* the gas-phase dissociation CCl2BrI⁻ → CCl2Br⁻ + I: ωB97M-V//ωB97X-D3(BJ) (remark: not checked against measurements) dissociation energy at 0 K 1.22 eV
* gas-phase dissociation BH(NEt2)⁻ → BH⁻ + NEt2: ωB97M-V//ωB97X-D3(BJ) (remark: not checked against measurements; the ion is at best metastable) dissociation energy at 0 K 4.37 eV
* unimolecular decomposition of the isolated W(CO)3(PH3) cation to W(CO)2(PH3) + CO⁺: ωB97M-V//ωB97X-D3(BJ) (remark: not checked against measurements; far from the other functionals) dissociation energy at 0 K 9.24 eV
* NbF4Cl⁻(g) → NbF3Cl(g) + F⁻(g): ωB97M-V//ωB97X-D3(BJ) (remark: not checked against measurements) dissociation energy at 0 K 4.17 eV
* gas-phase dissociation tBuNHNH2⁺ → CH3C(CH2)(CH3)NHNH2 + H⁺, parent molecule: tert-butylhydrazine: ωB97M-V//ωB97X-D3(BJ) (remark: not checked against measurements) dissociation energy at 0 K 10.57 eV
* gas-phase elimination of atomic fluorine from AlF(NH2)2⁺ yielding Al(NH2)2⁺: ωB97M-V//ωB97X-D3(BJ) (remark: not checked against measurements) dissociation energy at 0 K 3.88 eV
* gas-phase dissociation iPrCp⁺ (rearranged) → C8H10 (SMILES CC(C)C1=CC=C[C]1) + H⁺, parent molecule: isopropylcyclopentadienyl radical: ωB97M-V//ωB97X-D3(BJ) (remark: not checked against measurements) dissociation energy at 0 K 11.29 eV
* gas-phase dissociation Nb(NMe2)2⁺ → Nb(NMe2) + NMe2⁺: ωB97M-V//ωB97X-D3(BJ) (remark: not checked against measurements; a ground state's spin is unsure; the ion is taken intact, though it has a lower isomer) dissociation energy at 0 K 6.72 eV
* SiHFBr⁻(g) → SiHBr(g) + F⁻(g): ωB97M-V//ωB97X-D3(BJ) (remark: not checked against measurements) dissociation energy at 0 K 3.91 eV
* dissociation of gaseous ZrCl3(OSiH3)⁻ into ZrCl3⁻ and SiH3O: ωB97M-V//ωB97X-D3(BJ) (remark: not checked against measurements; a ground state's spin is unsure) dissociation energy at 0 K 5.54 eV
* GaH(NH2)⁻(g) → Ga(NH2)(g) + H⁻(g): ωB97M-V//ωB97X-D3(BJ) (remark: not checked against measurements) dissociation energy at 0 K 1.70 eV
* gas-phase dissociation TiCpH3⁻ → TiCpH2⁻ + H: ωB97M-V//ωB97X-D3(BJ) (remark: not checked against measurements; unsure, as CCSD(T) disagrees) dissociation energy at 0 K 2.55 eV
* gas-phase dissociation ScH(NHMe)2⁻ → ScH(NHMe) + NHMe⁻: ωB97M-V//ωB97X-D3(BJ) (remark: not checked against measurements) dissociation energy at 0 K 3.83 eV
* gas-phase dissociation nacnac⁺ (rearranged) → CH3NCCHC(CH3)NCH3⁺ + CH3, parent molecule: the neutral radical of the N,N'-dimethyl-2,4-pentanediiminato ligand: ωB97M-V//ωB97X-D3(BJ) (remark: not checked against measurements) dissociation energy at 0 K 4.60 eV
* the gas-phase dissociation Bi(SH)3⁺ → Bi(SH)2⁺ + SH: ωB97M-V//ωB97X-D3(BJ) (remark: not checked against measurements) dissociation energy at 0 K 1.06 eV
* gas-phase elimination of atomic fluorine from SiF2ClBr⁺ yielding SiFClBr⁺: ωB97M-V//ωB97X-D3(BJ) (remark: not checked against measurements) dissociation energy at 0 K 3.38 eV
* the gas-phase dissociation V(CF3)Cl3⁺ → V(CF3)Cl2 + Cl⁺: ωB97M-V//ωB97X-D3(BJ) (remark: not checked against measurements) dissociation energy at 0 K 6.57 eV
* the gas-phase dissociation GeEtCl3⁻ → GeEtCl2⁻ + Cl: ωB97M-V//ωB97X-D3(BJ) (remark: not checked against measurements) dissociation energy at 0 K 2.39 eV
* the gas-phase dissociation Cu(vtms)⁻ (in loosely held pieces) → Cu⁻ + SiMe3(vinyl), vtms: vinyltrimethylsilane: ωB97M-V//ωB97X-D3(BJ) (remark: not checked against measurements) dissociation energy at 0 K 0.25 eV
* gas-phase dissociation C2F6⁻ (much stretched) → C2F5⁻ + F, parent molecule: hexafluoroethane: ωB97M-V//ωB97X-D3(BJ) (remark: not checked against measurements; the ion is at best metastable) dissociation energy at 0 K 2.49 eV
* the gas-phase dissociation W(NtBu)⁺ → W⁺ + NtBu: ωB97M-V//ωB97X-D3(BJ) (remark: not checked against measurements) dissociation energy at 0 K 6.20 eV
* gas-phase dissociation TaF5(AsH3)⁺ (in loosely held pieces) → TaF5⁺ + AsH3: ωB97M-V//ωB97X-D3(BJ) (remark: not checked against measurements) dissociation energy at 0 K 4.16 eV
* gas-phase dissociation BCl2(Me-amd)⁻ → BCl2⁻ + Me-amd, Me-amd: N,N'-dimethylacetamidinato: ωB97M-V//ωB97X-D3(BJ) (remark: not checked against measurements) dissociation energy at 0 K 4.08 eV
* the gas-phase dissociation AlMeI2⁻ → AlI2⁻ + CH3: ωB97M-V//ωB97X-D3(BJ) (remark: not checked against measurements) dissociation energy at 0 K 1.85 eV